DFT results

bare NiAl(110), surface Ni atom (bonded to 6 Al and 4 Ni, and to Si of the adsorbate; 0.1 Å below the adsorbate-free surface's top heavy atom) beside reacted SiHCl3 (split into Cl2HSi (on Ni) and Cl (on Al and Ni)), coverage 1.08 per nm² by r2SCAN ΔSCF on r2SCAN+rVV10 geometries (remark: its lab check passed, but had no case like this; other products may be lower) → core-level Ni 2p3/2 binding energy (from the Fermi level, calibrated to one measured line) 853.56 eV, core-level Ni 2p3/2 binding-energy shift (relative to the substrate's own line) 0.68 eV, initial-state part of the Ni 2p3/2 shift (relative to the substrate's own line) 0.64 eV, final-state (screening) part of the Ni 2p3/2 shift (relative to the substrate's own line) 0.04 eV